Compound, System, Functional, Remark, Result
"In-Nb co-doped m-ZrO₂ (P21/c), 12.5 cat% In and 12.5 cat% Nb", "fully relaxed, single Zr₂₄In₄Nb₄O₆₄ SQS", r²SCAN+rVV10, -, mean Born effective charge of In 3.67 e; mean Born effective charge of Zr 5.34 e; mean Born effective charge of Nb 6.27 e; mean Born effective charge of O -2.62 e
"P21/c Hf₀.₅Zr₀.₅O₂ with 12.5% of the cations replaced by In, charge-balanced by O vacancies at 3.12% site concentration", "fully relaxed, single Hf₁₄Zr₁₄In₄O₆₂ SQS", r²SCAN+rVV10, -, mean Born effective charge of In 3.55 e; mean Born effective charge of Hf 5.07 e; mean Born effective charge of Zr 5.22 e; mean Born effective charge of O -2.55 e
tetragonal (P42/nmc) HfO2 with In on 3.12% of the cation sites and Ta on 3.12% of the cation sites, "stress-free, one quasi-random Hf30InTaO64 cell", r²SCAN+rVV10, "the cell is held, and may deform if free", mean Born effective charge of In 3.60 e; mean Born effective charge of Hf 5.27 e; mean Born effective charge of Ta 6.17 e; mean Born effective charge of O -2.62 e
In-doped polar orthorhombic ZrO₂ (Pca2₁) with In on 6.25% of cation sites and charge-compensating vacancies on 1.56% of O sites, "(001) growth plane, 0% biaxial strain, disorder represented by a single quasi-random Zr₃₀In₂O₆₃ supercell", r²SCAN+rVV10, -, mean Born effective charge of In 3.66 e; mean Born effective charge of Zr 5.34 e; mean Born effective charge of O -2.66 e